band alignment (HSE06, as a correction to r2SCAN+rVV10) gives InBrCl2(111) in Fddd, No. 70 (against: GaN) a barrier height for electron injection from GaN (HSE06) of -1.43 eV, a hole barrier height Φh from GaN (HSE06) of 2.33 eV and a HSE06 min(CBO, VBO) vs. GaN of -1.43 eV.

band alignment (HSE06, as a correction to r2SCAN) predicts that lanthanum orthophosphate(110) in P2_1/c, No. 14 (against: GaN) has a barrier height for electron injection from GaN (HSE06) of 2.40 eV, a hole barrier height Φh from GaN (HSE06) of 1.88 eV and a HSE06 limiting barrier height from GaN at the most stable surface of 1.88 eV.

band alignment (HSE06, as a correction to r2SCAN) predicts that the (100) surface of SrHfSiO5 in C2/c (against: GaN) has a barrier height for electron injection from GaN (HSE06) of 2.25 eV, a hole barrier height Φh from GaN (HSE06) of 1.01 eV and a HSE06 limiting barrier height from GaN at the most stable surface of 1.01 eV.

band alignment (HSE06, as a correction to r2SCAN) predicts that double perovskite Ca2GaTaO6(001) (against: GaN) (remark: from the mean of two faces 2.0 eV apart; about 1.8 eV less on a face of like energy) has a barrier height for electron injection from GaN (HSE06) of 2.62 eV.

band alignment (HSE06, as a correction to r2SCAN) predicts that strontium peroxide(001) in I4/mmm, No. 139 has a barrier height for electron injection from GaN (HSE06) of 1.97 eV, a hole barrier height Φh from GaN (HSE06) of -0.49 eV and a HSE06 limiting barrier height from GaN at the most stable surface of -0.49 eV.

band alignment (HSE06, as a correction to r2SCAN) gives Tb2GaAlO6(010) in P2_1/c, No. 14 (against: GaN) (remark: 4f levels left out) a barrier height for electron injection from GaN (HSE06) of 2.29 eV, a hole barrier height Φh from GaN (HSE06) of 1.37 eV and a HSE06 limiting barrier height from GaN at the most stable surface of 1.37 eV.

band alignment (HSE06, as a correction to r2SCAN) predicts that the (1-12) surface of GdYGaAlO6 in P-1 (against: GaN) has a barrier height for electron injection from GaN (HSE06) of 2.10 eV, a hole barrier height Φh from GaN (HSE06) of 1.56 eV and a HSE06 limiting barrier height from GaN at the most stable surface of 1.56 eV.

band alignment (HSE06, as a correction to r2SCAN) gives orthorhombic perovskite gadolinium orthogallate(010) (against: GaN) (remark: about 0.7 eV more on a face of like energy) a barrier height for electron injection from GaN (HSE06) of 1.21 eV.